DFT results

| Crystal | Space group | Case | Functional | Remark | Result |
|---|---|---|---|---|---|
| AlB3N3As | Pmm2, no. 25 | - | r2SCAN+D3(BJ) | doubtful | mean electron mass 0.62 m_e |
| SbGaNP | Pm | +1.5% uniaxial strain along [001] | r2SCAN+D4 | - | computed band gap 0.00 eV |